DFT results

crystal & case & functional & remark & result \\
\hline
amorphous HfO2 with 6.7 OH/nm² & reaction O-H* + Hf(OiPr)4 → O-Hf(OiPr)3* + iPrOH (Hf(OiPr)4 = tetraisopropoxohafnium) at a full inhibitor layer of (dimethylamino)trimethylsilane (bound by SiMe3(NMe2) + H* → SiC3H9* + C2H7N; 2.5 per nm²), 1.19 nm² cell, gas at 10 Pa & transition-state theory on rev-vdW-DF2//r2SCAN+rVV10 & not checked against measurements; a surface atom is drawn up, over an unknown barrier; from a constrained structure, not a true saddle; one patch of a glass that a learned potential made; the top may be a constrained point on the way into the layer; with estimated vibrations & log10 of the backward rate constant (s⁻¹) at 250 °C 10.8; decadic logarithm of the reaction probability per incident molecule at 250 °C -12.2 \\
clean Mo(110) surface & reaction C6H5* + H2 → C6H6 + H* at a full inhibitor layer of C6H6 (bound by C6H6 → C6H5* + ½ H2; 2.6 per nm²), 1.54 nm² cell, gas at 10 Pa & transition-state theory on rev-vdW-DF2//r2SCAN+rVV10 & r2SCAN+rVV10 missed its lab check on layers' densities and losses; a lower path may exist & Arrhenius activation energy of the reaction from the adsorbed state at 250 °C 0.53 eV; log10(k/s⁻¹) from the adsorbed state at 250 °C 6.3; log10 of the backward rate constant (s⁻¹) at 250 °C 0.6; decadic logarithm of the reaction probability per incident molecule at 250 °C -9.9 \\